DFT (r2SCAN) run on In₄Se₃S in #221, under uniaxial strain of +3% in the [111] direction finished: electronic density of states near the Fermi level (within about 0.2 eV) = 0.473 states/eV per atom, σ (uniaxial, tension positive) = 1.283 GPa